Computed values

Compound; Symmetry; Case; Functional; Result
Ba4P2O; No. 107; -; r²SCAN+rVV10; cell volume per atom 31.3 Å³/atom
MgZnSnO4; Imma; -; r²SCAN + SOC; "energy separation of the spin-split valence bands 0.00 meV; valence-band spin-splitting coefficient α 0.00 eV Å; SOC-induced conduction-band spin splitting 0.00 meV; spin-splitting parameter α of the conduction band 0.00 eV Å"
CoCmO3; No. 167; -; r²SCAN+U; cell volume per atom 10.8 Å³/atom
Li4CeSc3Se8; R-3m; -; r2SCAN; "energy above the hull (EAH) 24 meV per atom; crystal binding energy relative to isolated atoms 4.49 eV per atom; crystal density 4.44 g cm⁻³"
ScMgAuSn; No. 47; -; r2SCAN; "mean Bader atomic volume of scandium 11.9 Å^3; mean Bader atomic volume of magnesium 6.5 Å^3; mean Bader atomic volume of gold 31.4 Å^3; mean Bader atomic volume of tin 30.5 Å^3"
SrSbO2F; No. 11; 121Sb Mössbauer spectrum; r2SCAN; "δ(Sb) relative to InSb -2.46 mm/s; Sb quadrupole coupling constant 17.84 mm/s; antimony electric field gradient (Vzz) -40.7 ×10²¹ V/m²; asymmetry parameter of the electric field gradient at Sb 0.48"
Ni5ZnS; P4/mmm; -; r2SCAN; "interband ε2 at 3 eV 10; interband ε2 at 5 eV 6.7"
BaSrIr2; No. 38; 193Ir Mössbauer spectrum; r2SCAN; average isomer shift relative to Ir metal 2.59 mm/s
Li12Mn2O9; P1; -; r²SCAN+U; "effective electron mass at 6° to the a direction 4.8 m_0; electron m* at 16° relative to [01−1] 33 m_0; electron m* at 28° relative to [1−1−1] 42 m_0"
K2Sb4O11; No. 12; -; r2SCAN; energy separation between the two highest valence bands 0.00 eV
Cs2PbF6; No. 164; -; r2SCAN; "mean Bader atomic volume of cesium 33.8 Å^3; mean Bader atomic volume of lead 12.9 Å^3; mean Bader atomic volume of fluorine 16.4 Å^3"
Ni8PdP2; P-1; -; r2SCAN; "average Ni Bader charge 0.11 e; average Pd Bader charge -0.30 e; average P Bader charge -0.27 e"
Sr2CuIrO6; I4/m; -; r²SCAN+U; "energy above the hull (EAH) 0.0 meV per atom; crystal density 7.11 g cm⁻³; DFT+SOC formation energy -1.907 eV per atom"
V2TeSe3; Pm; -; r²SCAN+rVV10; "tellurium electric field gradient (Vzz) 34.2 ×10²¹ V/m²; asymmetry parameter of the electric field gradient at Te 0.18"
AgIn5Se8; No. 111; -; r²SCAN+rVV10; "ab-plane effective electron mass 0.13 m_0; c-axis electron effective mass 0.15 m_0"
HfAsS; No. 71; -; r2SCAN; centroid of the occupied S 3p PDOS (EF = 0) -3.72 eV